Calculated properties

At the r2SCAN+D3(BJ) level, ZrSn2S4Se2 (Cm) (+1.5% biaxial strain in the (010) plane) shows a lowest optical phonon at the zone centre (negative if imaginary) of 40.79 cm⁻¹.
At the PET-OMAD-S+D3(BJ) (machine-learned potential) level, NaMgBi (No. 216) shows a lowest optical phonon at the zone centre (negative if imaginary) of 174.3 cm⁻¹.
At the PET-MAD-S 1.6 (machine-learned potential) level, ordered In$_{0.75}$Al$_{0.25}$As (No. 160) shows a lowest optical phonon at the zone centre (negative if imaginary) of 37.67 cm⁻¹.
According to MACE-MPA-0 (machine-learned potential), Fe6SnGe (P4/mmm) (on the lattice of Fe6GaGe) has a lowest optical phonon at the zone centre (negative if imaginary) of 126.9 cm⁻¹.
According to HSE, Na2MgSiTe4 (I-42m) has a lowest optical phonon at the zone centre (negative if imaginary) of 52.80 cm⁻¹.
At the GGA-PBEsol level, Ta$_{2}$O$_{3}$ (No. 15) shows a lowest optical phonon at the zone centre (negative if imaginary) of 119.1 cm⁻¹.
At the r²SCAN level, In$_{2}$Al$_{2}$AsSb$_{3}$ (No. 156) shows a lowest optical phonon at the zone centre (negative if imaginary) of 33.04 cm⁻¹, a mean lattice thermal conductivity at 300 K of 14.91 W/(m K), a lattice thermal conductivity across the c axis at 300 K of 17.12 W/(m K), a lattice thermal conductivity along the c axis at 300 K of 10.51 W/(m K) and a mean lattice thermal conductivity at 300 K with a single isotope of each element of 15.05 W/(m K).
According to LDA, RbPCl6 (C2/m) has a lowest optical phonon at the zone centre (negative if imaginary) of 31.52 cm⁻¹.
At the LDA level, In$_{2}$GaAsBi$_{2}$ (No. 119) shows a lowest optical phonon at the zone centre (negative if imaginary) of 27.86 cm⁻¹.
According to HISS, Pb$_{2}$TiNbO$_{6}$ (No. 123) (-1% biaxial strain in the (001) plane) has a lowest optical phonon at the zone centre (negative if imaginary) of -41.23 cm⁻¹.
At the GGA-PBEsol level, Be$_{2}$SnSiP$_{4}$ (No. 82) (+3% biaxial strain in the (001) plane) shows a lowest optical phonon at the zone centre (negative if imaginary) of 130.4 cm⁻¹.
According to PET-OMAD-S (machine-learned potential), 2H-carborundum (+3.6% shear strain between [11-20] and [1-100]) has a lowest optical phonon at the zone centre (negative if imaginary) of 256.5 cm⁻¹.
At the MACE-MPA-0 (machine-learned potential) level, PbZnSnTe$_{3}$ (No. 44) (on the lattice of PbCdSnTe3) shows a lowest optical phonon at the zone centre (negative if imaginary) of -99.89 cm⁻¹.
At the PET-OMat-S (machine-learned potential) level, CuAsTe (No. 164) shows a lowest optical phonon at the zone centre (negative if imaginary) of 34.89 cm⁻¹.
According to PET-OMat-S (machine-learned potential), Mg$_{3}$Y$_{3}$ZnSi$_{2}$ (No. 189) has a lowest optical phonon at the zone centre (negative if imaginary) of 113.9 cm⁻¹.
At the r²SCAN level, GeSi$_{10}$C (No. 156) (+1.5% biaxial strain in the (11-20) plane) shows a lowest optical phonon at the zone centre (negative if imaginary) of 69.99 cm⁻¹.